Computed values

- vanadium copper telluride VCuTe2 [P2_1/m]: r²SCAN mean bond length between the V site and its 9 nearest neighbours 2.941 angstrom